Computed values

T2-MgAl2C2 (P-3m1) by GW (G0W0@r²SCAN) -> computed band gap 2.74 eV
Ba2SrWO6 (C2/m) by r²SCAN -> computed band gap 3.32 eV
BaTi15C12O6 (P-31m) by r²SCAN -> computed band gap 0.00 eV
ordered In0.2Al0.8Sb0.8As0.2 (R3m) by G0W0 with spin-orbit coupling -> computed band gap 1.11 eV
InClF2 (Imma) by HSE -> computed band gap 3.18 eV
KCuU2V2O12 (Pc) by DD-r²SCANH with spin-orbit coupling -> computed band gap 2.79 eV
WO3 (P6mm) by HSE -> computed band gap 3.75 eV; vs experimental value: WO3 (P21/c): band gap = 2.8 eV (n-type)
TlAl3V4O16 (R-3) by HSE -> computed band gap 3.67 eV